DFT-r2SCAN predicts that the C_i defect in NbN (niobium(III) nitride) [No. 187] (ground-state configuration, C kicks out N and occupies its site, 1 N neighbours, host N off lattice sites) has a shortest carbon-nitrogen distance of 1.29 Å and a distance from C to the nearest ideal N lattice site (vacant) of 0.63 Å.